- TaN in P-62m, #189, Y_Ta defect, most stable of the symmetry-inequivalent sites, chemical-potential limits from the pure elements or the onset of spontaneous vacancies, other compounds neglected: DFT (r2SCAN) (remark: not checked against measurements; may not be converged with the cell's size) defect formation energy of dissolved Y, Ta-rich chemical potentials, bulk Y reference -0.57 eV, defect formation energy of dissolved Y, N-rich chemical potentials, bulk Y reference -3.27 eV